Calculated properties

Q: What does r2SCAN+rVV10 give for melt-quenched amorphous Hf20.9Mg18.6O60.5 (remark: a learned potential made the glass)?
A: The Cahill-Pohl minimum thermal conductivity at 300 K is 1.0 W/mK, the glass-limit thermal conductivity from Cahill's formula for T ≫ Θ_D is 1.2 W/mK, the longitudinal wave velocity is 5.32 km s⁻¹ and the transverse sound speed c_T is 2.79 km s⁻¹.

Task: estimate the r2SCAN+rVV10 result for melt-quenched amorphous Al11.3Ge2.5Te21.5O64.8 (remark: a learned potential made the glass).
Answer: Cahill-Pohl minimum thermal conductivity at 300 K 0.68 W/mK, glass-limit thermal conductivity from Cahill's formula for T ≫ Θ_D 0.72 W/mK, longitudinal wave velocity 3.60 km s⁻¹ and transverse sound speed c_T 2.11 km s⁻¹

Q: What does r2SCAN+rVV10 give for melt-quenched amorphous Si39.2B2.5O10.5N47.8 (remark: a learned potential made the glass)?
A: The Cahill-Pohl minimum thermal conductivity at 300 K is 1.6 W/mK, the glass-limit thermal conductivity from Cahill's formula for T ≫ Θ_D is 2.3 W/mK, the longitudinal wave velocity is 9.58 km s⁻¹ and the transverse sound speed c_T is 5.52 km s⁻¹.

Task: estimate the r2SCAN+rVV10 result for melt-quenched amorphous Hf29.5La6.2Si3.1O34.2N26.9 (remark: a learned potential made the glass).
Answer: Cahill-Pohl minimum thermal conductivity at 300 K 0.85 W/mK, glass-limit thermal conductivity from Cahill's formula for T ≫ Θ_D 0.93 W/mK, longitudinal wave velocity 4.68 km s⁻¹ and transverse sound speed c_T 2.44 km s⁻¹

Q: What does r2SCAN+rVV10 give for melt-quenched amorphous In29.4Ga7.3Zn4.1O59.2 (remark: a learned potential made the glass)?
A: The Cahill-Pohl minimum thermal conductivity at 300 K is 0.89 W/mK, the glass-limit thermal conductivity from Cahill's formula for T ≫ Θ_D is 0.99 W/mK, the longitudinal wave velocity is 4.93 km s⁻¹ and the transverse sound speed c_T is 2.48 km s⁻¹.

Q: What does r2SCAN+rVV10 give for melt-quenched amorphous Al23.6Si18.5O29N29 (remark: a learned potential made the glass)?
A: The Cahill-Pohl minimum thermal conductivity at 300 K is 1.5 W/mK, the glass-limit thermal conductivity from Cahill's formula for T ≫ Θ_D is 2.1 W/mK, the longitudinal wave velocity is 8.87 km s⁻¹ and the transverse sound speed c_T is 4.95 km s⁻¹.

Task: estimate the r2SCAN+rVV10 result for melt-quenched amorphous SiBN:H (10 at.% Si, 52 at.% B, 21 at.% N and 17 at.% H, 1.729 g/cm3) (remark: a learned potential made the glass).
Answer: Cahill-Pohl minimum thermal conductivity at 300 K 1.5 W/mK, glass-limit thermal conductivity from Cahill's formula for T ≫ Θ_D 2.0 W/mK, longitudinal wave velocity 8.19 km s⁻¹ and transverse sound speed c_T 4.88 km s⁻¹

Q: What does r2SCAN+rVV10 give for amorphous As17Sb13Se70 (remark: a learned potential made the glass; its conductivities tend to be high)?
A: The Cahill-Pohl minimum thermal conductivity at 300 K is 0.26 W/mK, the glass-limit thermal conductivity from Cahill's formula for T ≫ Θ_D is 0.27 W/mK, the longitudinal wave velocity is 2.21 km s⁻¹ and the transverse sound speed c_T is 1.20 km s⁻¹.

Q: What does r2SCAN+rVV10 give for melt-quenched amorphous phosphorus-tellurium-selenium (14 at.% P, 39 at.% Te and 47 at.% Se) (remark: a learned potential made the glass; its conductivities tend to be high)?
A: The Cahill-Pohl minimum thermal conductivity at 300 K is 0.25 W/mK, the glass-limit thermal conductivity from Cahill's formula for T ≫ Θ_D is 0.25 W/mK, the longitudinal wave velocity is 2.19 km s⁻¹ and the transverse sound speed c_T is 1.18 km s⁻¹.

Q: What does r2SCAN+rVV10 give for amorphous Ge28Sb9Te63 (remark: a learned potential made the glass; its conductivities tend to be high)?
A: The Cahill-Pohl minimum thermal conductivity at 300 K is 0.26 W/mK, the glass-limit thermal conductivity from Cahill's formula for T ≫ Θ_D is 0.26 W/mK, the longitudinal wave velocity is 2.36 km s⁻¹ and the transverse sound speed c_T is 1.28 km s⁻¹.

Q: What does r2SCAN+rVV10 give for amorphous Zn35In33Ga32 oxide (remark: a learned potential made the glass)?
A: The Cahill-Pohl minimum thermal conductivity at 300 K is 0.93 W/mK, the glass-limit thermal conductivity from Cahill's formula for T ≫ Θ_D is 1.0 W/mK, the longitudinal wave velocity is 4.94 km s⁻¹ and the transverse sound speed c_T is 2.57 km s⁻¹.

Task: estimate the r2SCAN+rVV10 result for melt-quenched amorphous germanium-antimony-tellurium-selenium (32 at.% Ge, 29 at.% Sb, 29 at.% Te and 10 at.% Se) (remark: a learned potential made the glass; its conductivities tend to be high).
Answer: Cahill-Pohl minimum thermal conductivity at 300 K 0.31 W/mK, glass-limit thermal conductivity from Cahill's formula for T ≫ Θ_D 0.31 W/mK, longitudinal wave velocity 2.59 km s⁻¹ and transverse sound speed c_T 1.45 km s⁻¹

Q: What does r2SCAN+rVV10 give for melt-quenched amorphous B:H (30 at.% H, 2.133 g/cm3) (remark: a learned potential made the glass; the glass is under strong stress; the alloy has partly unmixed)?
A: The Cahill-Pohl minimum thermal conductivity at 300 K is 2.0 W/mK, the glass-limit thermal conductivity from Cahill's formula for T ≫ Θ_D is 4.3 W/mK, the longitudinal wave velocity is 12.0 km s⁻¹ and the transverse sound speed c_T is 6.97 km s⁻¹.

Q: What does r2SCAN+rVV10 give for melt-quenched amorphous La29Al5.9Zr2.3Hf2O60.9 (remark: a learned potential made the glass)?
A: The Cahill-Pohl minimum thermal conductivity at 300 K is 0.75 W/mK, the glass-limit thermal conductivity from Cahill's formula for T ≫ Θ_D is 0.82 W/mK, the longitudinal wave velocity is 4.63 km s⁻¹ and the transverse sound speed c_T is 2.29 km s⁻¹.

Task: estimate the r2SCAN+rVV10 result for melt-quenched amorphous Zn21.4Sn11.7Ga8.8O58.1 (remark: a learned potential made the glass).
Answer: Cahill-Pohl minimum thermal conductivity at 300 K 0.98 W/mK, glass-limit thermal conductivity from Cahill's formula for T ≫ Θ_D 1.1 W/mK, longitudinal wave velocity 5.23 km s⁻¹ and transverse sound speed c_T 2.69 km s⁻¹

Q: What does r2SCAN+rVV10 give for melt-quenched amorphous silver-selenium (19 at.% Ag and 81 at.% Se) (remark: a learned potential made the glass; its conductivities tend to be high)?
A: The Cahill-Pohl minimum thermal conductivity at 300 K is 0.31 W/mK, the glass-limit thermal conductivity from Cahill's formula for T ≫ Θ_D is 0.31 W/mK, the longitudinal wave velocity is 2.48 km s⁻¹ and the transverse sound speed c_T is 1.25 km s⁻¹.

Q: What does r2SCAN+rVV10 give for melt-quenched amorphous BN:H (45 at.% B, 29 at.% N and 26 at.% H, 2.031 g/cm3) (remark: a learned potential made the glass)?
A: The Cahill-Pohl minimum thermal conductivity at 300 K is 1.8 W/mK, the glass-limit thermal conductivity from Cahill's formula for T ≫ Θ_D is 3.1 W/mK, the longitudinal wave velocity is 9.92 km s⁻¹ and the transverse sound speed c_T is 5.61 km s⁻¹.

Q: What does r2SCAN+rVV10 give for amorphous Sn51Ga39Zn10 oxide (remark: a learned potential made the glass)?
A: The Cahill-Pohl minimum thermal conductivity at 300 K is 1.0 W/mK, the glass-limit thermal conductivity from Cahill's formula for T ≫ Θ_D is 1.2 W/mK, the longitudinal wave velocity is 5.46 km s⁻¹ and the transverse sound speed c_T is 2.83 km s⁻¹.

Task: estimate the r2SCAN+rVV10 result for amorphous Sn50Si30W20 oxide (remark: a learned potential made the glass).
Answer: Cahill-Pohl minimum thermal conductivity at 300 K 0.77 W/mK, glass-limit thermal conductivity from Cahill's formula for T ≫ Θ_D 0.83 W/mK, longitudinal wave velocity 4.13 km s⁻¹ and transverse sound speed c_T 2.34 km s⁻¹

Task: estimate the r2SCAN+rVV10 result for amorphous Al75Ge20Zr5 oxide (remark: a learned potential made the glass).
Answer: Cahill-Pohl minimum thermal conductivity at 300 K 1.3 W/mK, glass-limit thermal conductivity from Cahill's formula for T ≫ Θ_D 1.6 W/mK, longitudinal wave velocity 6.92 km s⁻¹ and transverse sound speed c_T 3.69 km s⁻¹

Task: estimate the r2SCAN+rVV10 result for amorphous Ge23Se68Te9 (remark: a learned potential made the glass; its conductivities tend to be high).
Answer: Cahill-Pohl minimum thermal conductivity at 300 K 0.24 W/mK, glass-limit thermal conductivity from Cahill's formula for T ≫ Θ_D 0.24 W/mK, longitudinal wave velocity 2.06 km s⁻¹ and transverse sound speed c_T 1.12 km s⁻¹

Q: What does r2SCAN+rVV10 give for melt-quenched amorphous Si26.3Ge3.9P2.6O67.1 (remark: a learned potential made the glass; the cells have voids)?
A: The Cahill-Pohl minimum thermal conductivity at 300 K is 0.96 W/mK, the glass-limit thermal conductivity from Cahill's formula for T ≫ Θ_D is 1.1 W/mK, the longitudinal wave velocity is 5.38 km s⁻¹ and the transverse sound speed c_T is 3.28 km s⁻¹.

Task: estimate the r2SCAN+rVV10 result for amorphous Hf59Nb29Y12 oxide (remark: a learned potential made the glass).
Answer: Cahill-Pohl minimum thermal conductivity at 300 K 0.91 W/mK, glass-limit thermal conductivity from Cahill's formula for T ≫ Θ_D 1.0 W/mK, longitudinal wave velocity 4.88 km s⁻¹ and transverse sound speed c_T 2.55 km s⁻¹

Task: estimate the r2SCAN+rVV10 result for amorphous In13Ge10Se61Te16 (remark: a learned potential made the glass; its conductivities tend to be high).
Answer: Cahill-Pohl minimum thermal conductivity at 300 K 0.27 W/mK, glass-limit thermal conductivity from Cahill's formula for T ≫ Θ_D 0.27 W/mK, longitudinal wave velocity 2.29 km s⁻¹ and transverse sound speed c_T 1.23 km s⁻¹

Task: estimate the r2SCAN+rVV10 result for Sn-In-Ga-Al-O glass (cation ratio Sn:In:Ga:Al = 44:21:18:17) (remark: a learned potential made the glass).
Answer: Cahill-Pohl minimum thermal conductivity at 300 K 1.0 W/mK, glass-limit thermal conductivity from Cahill's formula for T ≫ Θ_D 1.2 W/mK, longitudinal wave velocity 5.53 km s⁻¹ and transverse sound speed c_T 2.91 km s⁻¹

Task: estimate the r2SCAN+rVV10 result for amorphous Hf33La30Al29Si8 oxide (remark: a learned potential made the glass).
Answer: Cahill-Pohl minimum thermal conductivity at 300 K 0.88 W/mK, glass-limit thermal conductivity from Cahill's formula for T ≫ Θ_D 0.98 W/mK, longitudinal wave velocity 4.94 km s⁻¹ and transverse sound speed c_T 2.54 km s⁻¹

Q: What does r2SCAN+rVV10 give for melt-quenched amorphous arsenic-tellurium-selenium (5 at.% As, 27 at.% Te and 68 at.% Se) (remark: a learned potential made the glass; its conductivities tend to be high)?
A: The Cahill-Pohl minimum thermal conductivity at 300 K is 0.23 W/mK, the glass-limit thermal conductivity from Cahill's formula for T ≫ Θ_D is 0.23 W/mK, the longitudinal wave velocity is 2.06 km s⁻¹ and the transverse sound speed c_T is 1.08 km s⁻¹.

Task: estimate the r2SCAN+rVV10 result for melt-quenched amorphous Ti27.6Bi6.9O65.5 (remark: a learned potential made the glass).
Answer: Cahill-Pohl minimum thermal conductivity at 300 K 1.0 W/mK, glass-limit thermal conductivity from Cahill's formula for T ≫ Θ_D 1.2 W/mK, longitudinal wave velocity 5.34 km s⁻¹ and transverse sound speed c_T 2.85 km s⁻¹

Task: estimate the r2SCAN+rVV10 result for melt-quenched amorphous Si20.1B9P3.6Li3.2O64.2 (remark: a learned potential made the glass; the cells have voids).
Answer: Cahill-Pohl minimum thermal conductivity at 300 K 1.0 W/mK, glass-limit thermal conductivity from Cahill's formula for T ≫ Θ_D 1.1 W/mK, longitudinal wave velocity 5.24 km s⁻¹ and transverse sound speed c_T 3.18 km s⁻¹

Task: estimate the r2SCAN+rVV10 result for melt-quenched amorphous germanium-tellurium-selenium (25 at.% Ge, 37 at.% Te and 38 at.% Se) (remark: a learned potential made the glass; its conductivities tend to be high).
Answer: Cahill-Pohl minimum thermal conductivity at 300 K 0.24 W/mK, glass-limit thermal conductivity from Cahill's formula for T ≫ Θ_D 0.24 W/mK, longitudinal wave velocity 2.10 km s⁻¹ and transverse sound speed c_T 1.16 km s⁻¹

Q: What does r2SCAN+rVV10 give for melt-quenched amorphous antimony-tellurium-selenium-sulfur (13 at.% Sb, 37 at.% Te, 23 at.% Se and 27 at.% S) (remark: a learned potential made the glass; its conductivities tend to be high)?
A: The Cahill-Pohl minimum thermal conductivity at 300 K is 0.25 W/mK, the glass-limit thermal conductivity from Cahill's formula for T ≫ Θ_D is 0.26 W/mK, the longitudinal wave velocity is 2.23 km s⁻¹ and the transverse sound speed c_T is 1.20 km s⁻¹.

Task: estimate the r2SCAN+rVV10 result for melt-quenched amorphous Si39.6Al3O5.2N52.3 (remark: a learned potential made the glass).
Answer: Cahill-Pohl minimum thermal conductivity at 300 K 1.6 W/mK, glass-limit thermal conductivity from Cahill's formula for T ≫ Θ_D 2.4 W/mK, longitudinal wave velocity 9.98 km s⁻¹ and transverse sound speed c_T 5.73 km s⁻¹